First-principles data

1. LiPdZn<sub>2</sub> [Fm-3m]: r2SCAN meta-GGA width of the photon-energy range with indefinite permittivity 0.00 eV, metric chroma (C*) 25, lightness index L* 94, color coordinate a* -7, b* color value (+ yellow, − blue) 23, smallest eigenvalue of the plasma frequency tensor 8.57 eV
2. KZn2ReN4 (potassium zinc rhenium nitride) [I-42m, no. 121]: r2SCAN meta-GGA mass density 6.30 g/cm3, E<sub>coh</sub> per atom 4.01 eV/atom